Calculated properties

Calculations on the reaction Ru(chd)(CO)3 → Ru(chd)(CO)2* + CO (Ru(chd)(CO)3 = tricarbonyl(1,3-cyclohexadiene)ruthenium) at a full inhibitor layer of (dimethylamino)trimethylsilane (bound by SiMe3(NMe2) + H* → SiC3H9* + C2H7N; 0.7 per nm²) on methylated a-SiO2 (SiOCH model) with 2.8 Si-CH3 and 1.4 OH per nm² (1.45 nm² cell) with HSE06-D3(BJ)//r²SCAN+rVV10 (remark: not checked against measurements; one patch of a glass that a learned potential made; the slab may have a lower form) yield a transition-state energy relative to the separated reactants of 1.04 eV, a transition-state energy relative to the adsorbed state of 1.73 eV and a change in transition-state energy due to the inhibitor (inhibited − uninhibited, most favorable site on each) of 0.11 eV.